| Compound | Symmetry | System | Theory | Remark | Result |
|---|---|---|---|---|---|
| TaWCr2 | P4/mmm | neutral chromium monovacancy, 32 atoms/cell | DFT-PBEsol | - | density of electronic states g(E) within roughly 0.4 eV on either side of the Fermi level 0.716 states/eV per atom |
| InGa4PAs4 | Imm2 | (100) surface, slab thickness = 8.1 Å | PBEsol+D3(BJ) | doubtful: it includes the strain energy of another functional's geometry | surface energy 0.95 J/m^2 |
| TiNbSi4 | F222 | (110) surface, slab thickness = 8.3 Å | rev-vdW-DF2 | doubtful: it includes the strain energy of another functional's geometry | surface energy 2.64 J/m^2 |
| Y8P3Se4S | R-3m | - | DFT-HSE06 | - | density of electronic states g(E) within roughly 0.4 eV on either side of the Fermi level 0.288 states/eV per atom |
| Hf2CN4 | P-3m1 | zirconium substituting for hafnium, 1 out of 8 | DFT-r2SCAN | - | a 3.519 angstrom; c-axis length 8.041 angstrom; average bond length at the dopant site (4 nearest neighbors) 2.118 angstrom; per-atom volume change ΔV/V0 0.274 % |
| SrIrSi | P4/nmm | (100) surface, 6.1 Å film | DFT-PBEsol | - | density of electronic states g(E) within roughly 0.2 eV on either side of the Fermi level 0.495 states/eV per atom |
| Ca2Pd | P-62m | - | DFT-PBEsol | without LO-TO splitting | top zone-centre optical mode 239 cm-1 |
| Co3NiB4 | Cm | - | SevenNet-l3i5 (machine-learned potential) | - | isotropic aggregate VS 3.671 km s⁻¹; Debye characteristic temperature from elastic data 618.9 K |
| nickel perrhenate | P-3m1 | neutral oxygen monovacancy (1-fold site), 33 atoms/cell | DFT-r2SCAN | - | cell spin magnetic moment 6 μB; largest single-site spin moment (m_max) 1.697 μB |
| MoCo3Si5 | P3m1 | - | DFT-r2SCAN | - | ΔEf -0.36 eV per atom |
| cubic BaMoO3 | - | calcium substituting for molybdenum, 1 out of 8 | DFT-r2SCAN | - | density of electronic states g(E) within roughly 0.4 eV on either side of the Fermi level 0.347 states/eV per atom |
| Y5Ir2Sb | Fmmm | neutral iridium on the antimony site, vs. pure elements, 32 atoms/cell | DFT-PBEsol | - | formation enthalpy 1.20 eV |
| Ca3YNi8 | Cm | neutral calcium on the nickel site (site 2 of 4), 36 atoms/cell | DFT-r2SCAN | - | density of electronic states g(E) within roughly 0.4 eV on either side of the Fermi level 0.743 states/eV per atom |
| PtAu2Zn | P4/mmm | neutral gold monovacancy, 32 atoms/cell | DFT-HSE06 | - | density of electronic states g(E) within roughly 0.4 eV on either side of the Fermi level 0.160 states/eV per atom |
| filled β-Mn-type Mo3Ni2N | - | - | DFT-PBEsol | doubtful: the average over energy may be far from the value at the Fermi level itself, and can even change the other way | density of electronic states g(E) within roughly 0.4 eV on either side of the Fermi level 0.631 states/eV per atom |
| BaYAgTe3 | Cmcm | As substituting for Te (3-fold site), 1 in 18 | DFT-HSE06 | - | calculated max. energy gap near EF 1.315 eV; calculated E_gap (HOMO-LUMO) 0.000 eV |
| Na2SrO2 | P-3m1 | La substituting for Sr, 1 in 6 | WC | doubtful | cell spin magnetic moment 0.015 μB; largest single-site spin moment (m_max) 0.001 μB |
| Cu2Mn2Ga2Se5S | P1 | - | DFT-PBEsol | not the ground state; doubtful: the gap is so narrow that the bands may be crossed or inverted | calculated Eg 0.02 eV |
| Tl2PdHgCl6 | C2/m | (010) surface, slab thickness = 10.2 Å | HSE12s | - | VBM depth below vacuum 7.46 eV |
| SrAu4As2 | P4_2/mnm | neutral gold on the arsenic site, 28 atoms/cell | r2SCAN+D3(BJ)-ATM | - | density of electronic states g(E) within roughly 0.4 eV on either side of the Fermi level 0.263 states/eV per atom |
| SbTeSe | C2/m | - | DFT-r2SCAN | - | volume per atom 31.9 Å³/atom |
| NaAg2Cl3 | I4/mmm | - | PET-OMat-S+D3(BJ) (machine-learned potential) | - | volume per atom 21.1 Å³/atom |
| AuInCr4S8 | F-43m | neutral gold on the chromium site, 28 atoms/cell | DFT-PBEsol | doubtful: the moment doesn't fit the electron count, so bands are partly filled on this k-mesh | density of electronic states g(E) within roughly 0.4 eV on either side of the Fermi level 0.243 states/eV per atom; electron spin polarization in an energy window around EF 20.83 %; cell spin magnetic moment 19.12 μB; largest single-site spin moment (m_max) 2.724 μB |
| NbAuAl2 | P4/mmm | neutral aluminum on the niobium site, vs. pure elements, 32 atoms/cell | SevenNet-0 (machine-learned potential) | - | formation enthalpy 1.08 eV |